r²SCAN run on amorphous In-Ga-O with In:Ga = 1:5, In atom (bonded to 6 O at 2.16 to 2.25 Å), sample 4, generated by quenching, no defect introduced (remark: such values missed their lab check, which had only other elements; a learned potential made the glass) finished: quadrupole coupling C_Q of ¹¹⁵In = -120 MHz, field-gradient asymmetry η = 0.49
r²SCAN ΔSCF on r²SCAN+rVV10 geometries run on pristine wurtzite ZnO(10-10), surface Zn atom (bonded to 3 O, and to O of the adsorbate; level with the adsorbate-free surface's top heavy atom) beside the adsorbed product of the step AlMe2(OiPr) → AlMe(OiPr)* + Me*, surface concentration Γ = 0.75 nm⁻² (remark: its lab check passed, but had no case like this; the product may have lower forms) finished: core-level Zn 2p3/2 binding-energy shift (relative to the substrate's own line) = 0.13 eV, initial-state part of the Zn 2p3/2 shift (relative to the substrate's own line) = 0.01 eV, final-state (screening) part of the Zn 2p3/2 shift (relative to the substrate's own line) = 0.12 eV